Calculated properties

ωB97X-D3(BJ) run on gaseous Pb(OH)4⁻, doublet, anion of: tetrahydroxolead finished: energy of zero-point vibrations = 1.358 eV
ωB97X-D3(BJ) run on gaseous SI2, name: sulfur diiodide finished: energy of zero-point vibrations = 0.055 eV
ωB97X-D3(BJ) run on gaseous Hf(NMe2)2(OMe)⁺, singlet, cation of: bis(dimethylamido)(methoxo)hafnium finished: energy of zero-point vibrations = 5.637 eV
ωB97X-D3(BJ) run on gaseous AlH(OH2)⁺, doublet, cation of: aquahydridoaluminium finished: energy of zero-point vibrations = 0.839 eV, lowest harmonic vibrational frequency = 365 1/cm, maximum harmonic wavenumber ν̃_max = 3813 1/cm
ωB97X-D3(BJ) run on gaseous SiH2(iPr)⁺, singlet, cation of: dihydrido(isopropyl)silicon finished: energy of zero-point vibrations = 3.002 eV
ωB97X-D3(BJ) run on gaseous W(PF3)2⁻, doublet, anion of: bis(trifluorophosphine)tungsten finished: energy of zero-point vibrations = 0.551 eV
ωB97X-D3(BJ) run on gaseous CuCp(NH3)⁺, doublet, cation of: ammine(cyclopentadienyl)copper finished: energy of zero-point vibrations = 3.260 eV
ωB97X-D3(BJ) run on gaseous TeOBr2, name: dibromooxotellurium finished: energy of zero-point vibrations = 0.121 eV
ωB97X-D3(BJ) run on gaseous ScCl3(OMe2)⁺, doublet, cation of: trichloro(dimethyl ether)scandium finished: energy of zero-point vibrations = 2.343 eV
ωB97X-D3(BJ) run on gaseous SnF4, name: tin tetrafluoride finished: energy of zero-point vibrations = 0.223 eV, lowest harmonic vibrational frequency = 142 1/cm, maximum harmonic wavenumber ν̃_max = 693 1/cm
ωB97X-D3(BJ) run on gaseous tfac, name: the neutral radical of the trifluoroacetylacetonato ligand finished: energy of zero-point vibrations = 2.372 eV
ωB97X-D3(BJ) run on gaseous SeEtCl, name: chloro(ethyl)selenium finished: energy of zero-point vibrations = 1.845 eV
ωB97X-D3(BJ) run on gaseous PCl2(OtBu), name: (tert-butoxy)dichlorophosphine finished: energy of zero-point vibrations = 3.575 eV
ωB97X-D3(BJ) run on gaseous SbMe3⁺, doublet, cation of: trimethylantimony finished: energy of zero-point vibrations = 2.985 eV
ωB97X-D3(BJ) run on gaseous AuCl(PF3)⁻, doublet, anion of: chloro(trifluorophosphine)gold finished: energy of zero-point vibrations = 0.259 eV, lowest harmonic vibrational frequency = 72 1/cm, maximum harmonic wavenumber ν̃_max = 810 1/cm
ωB97X-D3(BJ) run on gaseous HfO(OH)⁺, singlet, cation of: hydroxooxohafnium finished: energy of zero-point vibrations = 0.437 eV
ωB97X-D3(BJ) run on gaseous MoH4⁻, quartet, anion of: molybdenum tetrahydride finished: energy of zero-point vibrations = 0.521 eV, lowest harmonic vibrational frequency = 151 1/cm, maximum harmonic wavenumber ν̃_max = 1690 1/cm
ωB97X-D3(BJ) run on gaseous InH3(NMe3)⁺, doublet, in loosely held pieces, cation of: trihydrido(trimethylamine)indium finished: energy of zero-point vibrations = 3.756 eV
ωB97X-D3(BJ) run on gaseous MoCl2Br⁻, quintet, anion of: bromodichloromolybdenum finished: energy of zero-point vibrations = 0.066 eV
ωB97X-D3(BJ) run on gaseous Al(hfac), name: (hexafluoroacetylacetonato)aluminium finished: energy of zero-point vibrations = 1.849 eV
ωB97X-D3(BJ) run on gaseous Mg(OH)(OiPr)⁺, doublet, cation of: hydroxo(isopropoxo)magnesium finished: energy of zero-point vibrations = 2.942 eV
ωB97X-D3(BJ) run on gaseous Pt(MeCp)Me⁺, doublet, cation of: methyl(methylcyclopentadienyl)platinum finished: energy of zero-point vibrations = 4.022 eV
ωB97X-D3(BJ) run on gaseous InCl2(OH)⁺, doublet, cation of: dichloro(hydroxo)indium finished: energy of zero-point vibrations = 0.355 eV, lowest harmonic vibrational frequency = 63 1/cm, maximum harmonic wavenumber ν̃_max = 3656 1/cm
ωB97X-D3(BJ) run on gaseous PH(CF3)⁺, singlet, rearranged, cation of: hydrido(trifluoromethyl)phosphorus finished: energy of zero-point vibrations = 0.639 eV, lowest harmonic vibrational frequency = 115 1/cm, maximum harmonic wavenumber ν̃_max = 2405 1/cm